{"compound": "yttrium oxyselenide", "space_group": "P3̄m1, No. 164", "system": "under biaxial strain of +1.2% in the (0001) plane", "method": "PBEsol", "cell volume per atom [Å^3/atom]": 17.1}
{"compound": "Sc₂InGaN₄", "space_group": "C2/m, No. 12", "method": "vdW-DF3-opt2", "calculated min. direct gap [eV]": 1.846}